Sr5Zr4O13 (Ruddlesden-Popper) (sp. gr. Cmc21, zero external stress, indexed on the ideal Ruddlesden-Popper cell, b ≥ a) was studied in PBEsol on r2SCAN+rVV10 geometries (remark: not checked against measurements), where its mean Born effective charge Z*_aa of Sr equals 2.45 e, its mean Born effective charge Z*_bb of Sr equals 2.45 e, its site-averaged BEC of Sr along c equals 2.56 e, its mean Born effective charge Z*_aa of Zr equals 5.89 e, its mean Born effective charge Z*_bb of Zr equals 5.89 e and its site-averaged BEC of Zr along c equals 5.60 e.